Compound & Symmetry & Case & Theory & Result \\
\hline
NbS2Br2 & C2/m & (001) facet & r2SCAN+rVV10 & surface energy 0.12 J/m² \\
Bi3Ge6WO18 & P1 & - & r²SCAN & G-modulus 28 GPa; Young modulus 67 GPa \\
FeAs2O6 & P-31m & - & HSE & maximum local magnetic moment 3.56 μB; magnetization 0.00 T; FM stabilisation energy against the most favourable competing order -2 meV per magnetic atom \\
Mg3Ni4Si4 & Immm & - & r²SCAN & net spin moment 0.00 Bohr magnetons per atom \\
RbHf2Se6 & Immm & - & r²SCAN & ΔEf -1.30 eV per atom \\
MgV2O6 & C2/m & (111) surface & r²SCAN & surface energy 0.57 J/m² \\
Hg5TeSe4 & I-4m2 & - & r²SCAN & G-modulus 13 GPa; Young modulus 36 GPa \\
Ba3Fe2O6 & R-3 & - & r2SCAN+U & G-modulus 32 GPa; Young modulus 86 GPa \\